Simulation summary

[r2SCAN] YGa4AlN6 in P3m1: mean atomic volume = 12.2 Å^3/atom